[RPBE//rev-vdW-DF2] decomposition of CH3C(CH3)N* into CH3C(CH2)N* and H* over Ni/Si-terminated NiSi(010) (lattice constants ordered b < a < c): forward activation barrier from the adsorbed reactant = 0.99 eV
[optB88-vdW//rev-vdW-DF2] reaction MoO2(acac)2* → MoO2(acac)* + acac* on Mo(110) precovered with 1.1 acac per nm², 1.75 nm² cell, acac: acetylacetonate (remark: the same calculation in rev-vdW-DF2 missed its lab check on clean surfaces' barriers; the program warned about an electronic state; the barrier may be far too high, as the path may not begin at the reactant's lowest pose; the search may have missed a lower arrangement of the layer): forward activation barrier from the adsorbed reactant = 0.52 eV
[RPBE//rev-vdW-DF2] the reaction NiCp2* → Ni(Cp)* + (Cp)* on Al-terminated Ni2Al3(10-11) (remark: DFT didn't follow the whole path; the saddle is mainly another motion than the bond's breaking): forward activation barrier from the adsorbed reactant = 1.35 eV, Ea,app (from the gas-phase reactant) = 0.51 eV
[rev-vdW-DF2] the reaction HfH(NH2)CpCl2* → HfH(NH2)Cl2* + (Cp)* on Hf/N-terminated HfN(100) (remark: this method missed its lab check): forward activation barrier from the adsorbed reactant = 0.85 eV